Formula; Space group; Functional; Remark; ΔE_mix vs. Pm-3m CoSi and Pm-3m CoGe [meV atom⁻¹]
Co3Si2Ge; P-3m1; RPA@PBEsol; doubtful: it includes the strain energy of another functional's geometry; 18.18